cubic yttrium oxide (No. 206), Sc_Y defect, charge 0, on the Y site with 6 O at 2.28 Å, atom: O with 1 Sc at 2.18 Å and 3 Y at 2.26 to 2.33 Å, 2.2 Å from the defect / DFT-r2SCAN / Bader charge of O (ground state) -1.45 e / change in the Bader charge of O (from the perfect crystal) 0.02 e
amorphous In-Ga-Zn oxide (In:Ga:Zn = 5:1:3), O atom (bonded to 2 In and 1 Zn; to 2 In and 2 Zn without the defect; 2.33 Å from the defect) at an O vacancy holding one H (charge -1; as H on metal; the missing O was bonded to 4 In; nearest metals In at 1.7 Å, In at 1.8 Å, In at 2.2 Å, In at 2.4 Å and Zn at 3.2 Å) / HSE06 on r²SCAN geometries (remark: such values missed their lab check; a learned potential made the glass; it may ionize in a larger cell; metals trap two of the electrons, and in HSE06 such forms are almost never as stable as charge +1) / quadrupole coupling C_Q of ¹⁷O 4.88 MHz
substitutional hafnium (Hf_In) near the interface in an amorphous HfO₂-on-In₂O₃ stack, both layers amorphous, layer: amorphous In₂O₃, distance from interface 1: 3.0 Å, bonded atoms: 6 O / TASK (remark: one site in one model; a metastable level in HSE06; the glass itself may hold the carrier; includes a wider rearrangement of the stack; involves a charge at which the stack's own anions bond to each other; not converged with the cell's size) / transition level above valence band of amorphous In2O3 (+3/+2) 0.86 eV
initially bare Ag(111), after adsorbing 10.4 S per nm², reaction S(g) → S(surface), 0.86 nm² cell / RPBE//r²SCAN+rVV10 (remark: r2SCAN+rVV10 missed its lab check; a rebuilt layer, which a real surface needn't reach) / mean reaction energy (from zero up to this coverage) -3.03 eV
ordered Mg₀.₅Zn₀.₅Se (No. 115), Pd_Zn defect, ordered alloy / r²SCAN+rVV10 (remark: the spin is unsure) / unpaired electrons (charge +1) 3 / unpaired electrons (charge 0) 2 / unpaired electrons (charge -1) 1 / unpaired electrons (charge -2) 0.0 / local moment on the Pd atom (charge +1, in its PAW sphere) 1.10 μB / local moment on the Pd atom (charge 0, in its PAW sphere) 0.94 μB
W(110) whose terrace holds 3.5 Br atoms per nm², etch step *WBr4 + *Br → WBr5(g) (the W is an adatom, and takes Br from the terrace), 1.13 nm² slab cell / r²SCAN+rVV10 (remark: a structure isn't fully relaxed; other bonds change too; the saddle may be that of another motion) / W-Br distance at the transition state (a bond that the reaction forms) 2.60 Å / W-Br distance at the transition state (a bond that the reaction breaks, shortest of 3) 3.47 Å / W-Br distance at the transition state (a bond that the reaction breaks, longest of 3) 5.29 Å / lower bound on the transition state's imaginary frequency 10 cm-1
otherwise hydrogen-covered germanium (110) face, band of the antisymmetric deformation of SiH3 bonded to Ge (2 modes per cell) at the reacting site before the step SiH3* → SiH* + H2(g) (at two bonded surface atoms (Ge-SiH3 and Ge-H)), 1.4 nm² per periodic cell / r²SCAN+rVV10 (remark: not checked against measurements) / infrared intensity (per cell, field normal to the surface) 3.9 km/mol
Al(N(CH₃)₂)F₂ on the Al-terminated Ni₂Al₃(10-11) surface / RPBE//rev-vdW-DF2 (remark: the same calculation in rev-vdW-DF2 missed its lab check on binding energies) / harmonic free energy of adsorption at 10 Pa (200 °C) -0.51 eV / harmonic free energy of adsorption at 10 Pa (300 °C) -0.23 eV / harmonic free energy of adsorption at 10 Pa (400 °C) 0.06 eV
alpha-quartz silica (No. 154), nearest-neighbor Zr_Si–Oᵢ pair, M_tot = 0 μ_B at q = 0, M_tot = 1 μ_B at q = -1 / DFT-HSE06 / transition level above valence band (0/-1) 3.70 eV / transition level below conduction band (0/-1) 4.13 eV
Nb_5 cluster on the clean distorted cubic TaN(100) surface, most stable structure located, not reacted with the substrate / RPBE (remark: the same calculation in r2SCAN+rVV10 missed its lab check; rests on an intact structure that is metastable against reacting with the surface; a soft, vacancy-free slab, unlike the real crystal) / binding energy per atom against isolated adatoms (positive if bound) 1.47 eV / energy to detach one atom as an isolated adatom 1.40 eV / energy per atom relative to the bulk metal 1.19 eV / binding energy per atom against free atoms (positive if bound) 5.20 eV / energy to split into adsorbed clusters of 3 and 2 atoms 2.24 eV
O vacancy near the amorphous SiO₂/β-Ga₂O₃(-201) interface, 6.1 Å into the β-Ga2O3 from interface 1, total charge 0, reaction: the O vacancy + H2 → 2 H on its cations / r²SCAN+rVV10 (remark: one path at one site in one model; the H2 is bound to the site; the start is hardly a minimum; not checked against measurements) / forward barrier 0.02 eV / reaction energy (final less initial state) -1.61 eV
a 5-atom In cluster on Si(111), with one CH3 on each top Si atom, lowest flat-lying form / r²SCAN+rVV10 (remark: the flat form isn't level) / shortest In-In distance within the cluster 2.81 Å / shortest distance to a surface H atom 3.03 Å / net Bader charge on the cluster 0.10 e / net Hirshfeld spin moment on the cluster 1.0 μB / adhesion energy against the free cluster frozen in this shape (positive if bound) 0.61 eV